Calculated properties

- InGaZnO₄ (P2/m, #10), Se_O center, Ga/Zn row ordering, q = +3, S = 1/2, O site coordinated by 1 Ga and 3 In (mean 2.15 Å), approximate point group C1: PBEsol on HSE06 geometries (remark: this charge is never the stable one) summed spin population Σρ(Ga) 0.02 electrons, summed spin population Σρ(In) 0.05 electrons, summed spin population Σρ(O) 0.50 electrons, summed spin population Σρ(Se) 0.42 electrons, summed spin population Σρ(Zn) 0.01 electrons
- TaC (Fm3̄m, #225), diffusion of interstitial H, H surrounded by 1 C and 3 Ta at the rate-determining saddle point for three-dimensional diffusion: DFT (r2SCAN) shortest hydrogen-carbon distance 1.64 Å, shortest hydrogen-tantalum distance 1.86 Å, distance from H to the nearest ideal C lattice site 1.52 Å, H jump distance 0.86 Å
- model SiOCH: methylated a-SiO₂, 2.8 Si-CH₃ nm⁻², 1.4 OH nm⁻², H2 adsorbed on a full inhibitor layer of pivalic acid (bound by tBuCOOH + OH* → C5H9O2* + H2O; 0.7 per nm²), 1.45 nm² surface unit cell: transition-state theory on optB88-vdW//r2SCAN+rVV10 (remark: r2SCAN+rVV10 missed its lab check on layers' densities and losses; one patch of a glass that a learned potential made; the slab may have a lower form) k_B T² d ln k_des/dT for molecular desorption at 250 °C 0.06 eV, log10[k_des,mol (s⁻¹)] at 150 °C 11.2, log10[k_des,mol (s⁻¹)] at 250 °C 11.4, log10[k_des,mol (s⁻¹)] at 350 °C 11.5, log10[k_des,mol (s⁻¹)] at 450 °C 11.5
- 4H-SiC (P6₃mc, #186), Nᵢ center, 4H polytype, charge +1, on the C site with 4 Si at 1.88 to 1.90 Å, atom: Si with 1 N at 1.77 Å and 3 C at 1.83 to 1.89 Å, 1.8 Å from the defect: DFT (r2SCAN) ground-state q_Bader(Si) 2.81 e, Si Bader charge variation ΔQ with respect to the perfect lattice 0.07 e
- surface reaction cyclo[CH₂CH₂CH₂CH₂CH₂](ads) → cyclo[CH₂CH₂CH₂CH₂CH](ads) + H(ads) on CoSi(100) with mixed Co/Si termination: RPBE//rev-vdW-DF2 (remark: not checked against measurements) reaction energy for separately adsorbed reactants and products 0.45 eV
- surface reaction MoF₆_ads + H_ads → MoF₅_ads + HF_ads on Si-terminated tetragonal MoSi₂(112): rev-vdW-DF2 (remark: this method missed its lab check; a much lower path may exist; only an estimate, as no saddle converged; further bonds break past the saddle) E_act vs. separately adsorbed reactants 2.24 eV
- gas-phase dissociation Zr(OEt)4 → Zr(OEt)3 + OEt: PBE0-D3(BJ)//ωB97X-D3(BJ) (remark: not checked against measurements; a structure keeps a stray imaginary mode) bond dissociation energy D_0 4.63 eV
- amorphous InZnO_x (In/Zn = 1/3), Zn atom (bonded to 4 O; 3.83 Å from the defect) at interstitial H (charge +1; as a hydroxyl; nearest metals Zn at 2.3 Å, Zn at 2.3 Å, Zn at 2.5 Å, Zn at 2.5 Å and In at 2.6 Å): DFT (r2SCAN) (remark: such values missed their lab check; a learned potential made the glass) ⁶⁷Zn NQCC (C_Q) 17.7 MHz, quadrupolar asymmetry parameter η_Q 0.76
- AlSb (F-43m), Ga on Al's site, neutral, 1e20 defects/cm³: PBEsol (partly with r2SCAN force constants) + T-matrix and Boltzmann transport (remark: the same calculation in r2SCAN missed its lab check) drop in κ_lat at T = 300 K 17 %, added lattice thermal resistivity Δ(1/κ_L) at 300 K 5.1 m K/kW
- the gas-phase reaction AsEt3 + NH3 → AsEt2(NH2) + C2H6: ωB97M-V//PBE0-D3(BJ) (remark: not checked against measurements; the barrier from the reactants' complex may be much higher) ΔH^‡ at 298 K for one step, referenced to isolated reactants 259.1 kJ mol⁻¹, apparent Gibbs free energy barrier of the single step at 298 K and 1 bar, relative to infinitely separated reactants 304 kJ mol⁻¹, apparent Gibbs free energy barrier of the single step at 500 K and 1 bar, relative to infinitely separated reactants 334 kJ mol⁻¹, apparent Gibbs free energy barrier of the single step at 700 K and 1 bar, relative to infinitely separated reactants 363 kJ mol⁻¹
- elementary step Mo(C₆H₆)(NH₃)* → Mo(C₆H₆)* + NH₃* on the Mo/N termination of β-Mo₂N(001): RPBE//rev-vdW-DF2 (remark: close to its periodic image, so may depend on the cell's size) E_a from the adsorbed reactant 0.83 eV
- Mn at the coincidence interface of Cu(001) with TiN(001), most stable site, one solute atom per 0.83 nm², matched at 13:9 surface cells, rotated by 33.7°, TiN strained by 1.5% and 1.5%: DFT (r2SCAN) (remark: an idealized interface, with no sites tried inside the TiN) nearest N neighbor distance of the Mn solute 2.02 Å, nearest Cu neighbor distance of the Mn solute 2.47 Å, Q_Bader(Mn solute) 0.73 e, m_Hirshfeld of the Mn solute 3.77 μ_B, Voronoi polyhedral volume of the Mn solute atom 13.1 Å³